r²SCAN + Boltzmann transport with a constant relaxation time predicts that BaMgSi [P4/nmm, #129] (cell and coordinates from the r²SCAN meta-GGA) (remark: this method missed its lab check on Hall coefficients for a constant mean free path; its Fermi surface is small, so slight doping could change this greatly; the mean Hall coefficient's sign depends on the scattering that is assumed; so anisotropic that a polycrystal's value can lie far from the mean) has a 295 K ordinary Hall coeff. (low field, B along a, − for electrons, + for holes) of -32.8 ×10⁻¹⁰ m³/C, a low-field ordinary Hall coefficient RH at 295 K for B ∥ c of -28.9 ×10⁻¹⁰ m³/C and an orientationally averaged weak-field ordinary Hall coefficient at 295 K of -31.5 ×10⁻¹⁰ m³/C.

PBEsol + Boltzmann transport with a constant relaxation time predicts that LaCoSi3 [I4mm, #107] (cell and coordinates from the r²SCAN meta-GGA) (remark: the same calculation in r2SCAN missed its lab check on Hall coefficients for a constant mean free path) has a 295 K ordinary Hall coeff. (low field, B along a, − for electrons, + for holes) of 0.904 ×10⁻¹⁰ m³/C, a low-field ordinary Hall coefficient RH at 295 K for B ∥ c of 1.62 ×10⁻¹⁰ m³/C and an orientationally averaged weak-field ordinary Hall coefficient at 295 K of 1.14 ×10⁻¹⁰ m³/C.

LAK + Boltzmann transport with a constant relaxation time gives BaRu2P2 [I4/mmm] (r2SCAN structure) (remark: the same calculation in r2SCAN missed its lab check on Hall coefficients for a constant mean free path) a 295 K ordinary Hall coeff. (low field, B along a, − for electrons, + for holes) of 3.95 ×10⁻¹⁰ m³/C, a low-field ordinary Hall coefficient RH at 295 K for B ∥ c of -5.95 ×10⁻¹⁰ m³/C and an orientationally averaged weak-field ordinary Hall coefficient at 295 K of 0.650 ×10⁻¹⁰ m³/C.

LAK + Boltzmann transport with a constant mean free path predicts that AuGa [Pnma, #62] (geometry optimized at the r²SCAN level, axis convention b < a < c) (remark: the same calculation in r2SCAN missed its lab check; so anisotropic that a polycrystal's value can lie far from the mean) has a 295 K ordinary Hall coeff. (low field, B along a, − for electrons, + for holes) of 0.739 ×10⁻¹⁰ m³/C, a low-field ordinary Hall constant at 295 K for a field applied along the b direction (positive if hole-like) of -1.15 ×10⁻¹⁰ m³/C, a low-field ordinary Hall coefficient RH at 295 K for B ∥ c of -0.189 ×10⁻¹⁰ m³/C and an orientationally averaged weak-field ordinary Hall coefficient at 295 K of -0.199 ×10⁻¹⁰ m³/C.

LAK + Boltzmann transport with a constant mean free path predicts that CaRu2Ge2 [I4/mmm, #139] (cell and coordinates from the r²SCAN meta-GGA) (remark: the same calculation in r2SCAN missed its lab check; so anisotropic that a polycrystal's value can lie far from the mean) has a 295 K ordinary Hall coeff. (low field, B along a, − for electrons, + for holes) of -13.2 ×10⁻¹⁰ m³/C, a low-field ordinary Hall coefficient RH at 295 K for B ∥ c of 1.47 ×10⁻¹⁰ m³/C and an orientationally averaged weak-field ordinary Hall coefficient at 295 K of -8.33 ×10⁻¹⁰ m³/C.

HSE06 + Boltzmann transport with a constant relaxation time predicts that A15 V3Co (cell and coordinates from the r²SCAN meta-GGA) (remark: the same calculation in r2SCAN missed its lab check on Hall coefficients for a constant mean free path) has an ordinary Hall coefficient R0 in the weak-field limit at 295 K (negative for electron-like carriers) of 3.36 ×10⁻¹⁰ m³/C.

HSE06 + Boltzmann transport with a constant mean free path predicts that 1T-Ta2CS2 [P-3m1] (r2SCAN structure) (remark: the same calculation in r2SCAN missed its lab check; without dispersion, so weakly bound layers or chains may lie too far apart; the mean Hall coefficient's sign depends on the scattering that is assumed; so anisotropic that a polycrystal's value can lie far from the mean; numerically unsure, as it hardly conducts in one direction) has a 295 K ordinary Hall coeff. (low field, B along a, − for electrons, + for holes) of -4.07 ×10⁻¹⁰ m³/C, a low-field ordinary Hall coefficient RH at 295 K for B ∥ c of -2.29 ×10⁻¹⁰ m³/C and an orientationally averaged weak-field ordinary Hall coefficient at 295 K of -3.48 ×10⁻¹⁰ m³/C.

LAK + Boltzmann transport with a constant relaxation time gives Nb2PdS6 [C2/m, #12] (crystal structure from r²SCAN, cell edges b, c, a in order of increasing length) (remark: the same calculation in r2SCAN missed its lab check on Hall coefficients for a constant mean free path; without dispersion, so weakly bound layers or chains may lie too far apart; its Fermi surface is small, so slight doping could change this greatly; it has a gap, or nearly one, in some functional, so may be no metal; the mean Hall coefficient's sign depends on the scattering that is assumed; so anisotropic that a polycrystal's value can lie far from the mean; numerically unsure, as it hardly conducts in one direction) an orientationally averaged weak-field ordinary Hall coefficient at 295 K of 260 ×10⁻¹⁰ m³/C.